DFT results

[DFT-LDA] SrAg2As2(100) surface (P4/nmm), film thickness 4.4 Å: DOS within ~0.2 eV of E_F = 0.495 states/eV per atom
[PBEsol+U] HfZrSi2O8 (I-4m2), Fe substituting for Si (site 2 of 2), 1 in 6: calculated HOMO-LUMO energy gap ΔE_HL = 0.000 eV
[PBE+D3(BJ)] Hf3SeS5 (P31m), sheet, 1 layer: average nearest-neighbor distance = 2.559 Å, vertical height h between the lowest and highest atoms = 3.090 Å, lattice parameter a = 6.293 Å
[PBE0@PBE] β-MgCl2, sheet, 4-layer: ionization energy = 9.43 eV
[MACE-MPA-0 (machine-learned potential)] Ir2PdNiGe4 (Pm): cell volume per atom = 15.5 A^3/atom
[PBE+D3(BJ)] SnPtS2Se2 (P2/m): calculated bandgap = 0.29 eV
[RPBE] Na3ScCl6 (P21/c), (010) surface, 14.4 Å film: conduction band minimum below the vacuum level = 3.44 eV
[r2SCAN meta-GGA] NbMoS2Se2 (P-6m2), point defect Nb_Mo[0], 24-atom cell, μ_i = μ_i(pure element) (remark: doubtful: it includes the strain energy of another functional's geometry): defect formation enthalpy ΔH_f = -0.49 eV
[PBE+D3] CaCd2P2(11-20) surface (P-3m1), film thickness 6.4 Å: ionization energy = 4.35 eV
[GGA-PBE] NbWAlC (P-6m2), point defect N_C, 1 of 8 replaced: lattice parameter a = 3.060 Å, lattice constant c = 13.76 Å, mean dopant-site bond length (CN = 6) = 2.167 Å, volume change per atom = -0.318 %
[GGA-PBEsol] Si3CGe2 (I-4m2), (100) surface, 9.1 Å film: DOS within ~0.2 eV of E_F = 0.256 states/eV per atom
[PBE+D3(BJ)] ordered NbWS3.5Se0.5 (P3m1), point defect V_S[0] (site 4 of 7), 36-atom host supercell (remark: doubtful: the average over energy may be far from the value at the Fermi level itself, and can even change the other way): DOS within ~0.4 eV of E_F = 0.392 states/eV per atom
[PBE+D3(BJ)] ordered GaTe0.5Se0.25S0.25 (P3m1): lattice parameter a = 3.894 Å, lattice constant c = 16.11 Å
[HSE06 hybrid DFT] Lu2YN3(010) surface (Immm), film thickness 4.8 Å: calculated bandgap = 1.60 eV
[MACE-MPA-0 (machine-learned potential)] Tl3AsSe3(11-20) surface (R3m), film thickness 14.6 Å: surface energy = 0.19 J/m²
[revPBE] Ta2NbW3 (Pm) (remark: doubtful: it includes the strain energy of another functional's geometry): E_mix (ref. NbW and TaW, both Amm2) = -10.76 meV per atom
[DFT-LDA] TiZnTe4 (P2/m), (100) surface, 17.7 Å film (remark: doubtful: it includes the strain energy of another functional's geometry): surface energy = 0.19 J/m²
[PBE+D3] Ga2AlAs3(010) surface (Imm2), film thickness 18.1 Å (remark: doubtful: it includes the strain energy of another functional's geometry): surface energy = 0.76 J/m²
[PET-OMat-S (machine-learned potential)] ordered Ga0.5Al0.5As (Cm): ΔE_f = -0.41 eV atom⁻¹
[PET-OMAD-S (machine-learned potential)] 4H-Ge, point defect Al_Ge (site 1 of 2), 1 of 32 replaced: energy of substitution = 0.23 eV
[GGA-PBE] calcite-type GaBO3 (R-3c), point defect V_B[0], 40-atom cell, μ_i = μ_i(pure element): defect formation enthalpy ΔH_f = 10.23 eV
[MS2] AuBr (P42/ncm), sheet, 2-layer: ionization energy = 5.26 eV
[GGA-PBE] tetragonal LaVO4(100) surface, film thickness 7.5 Å: surface energy = 0.40 J/m²
[GGA-PBE] ordered Cd0.5Zn0.5S (R3m), point defect V_S[0] (next to 1 Cd and 3 Zn), 28-atom cell, μ_i = μ_i(pure element) (remark: doubtful: it includes the strain energy of another functional's geometry): defect formation enthalpy ΔH_f = 2.94 eV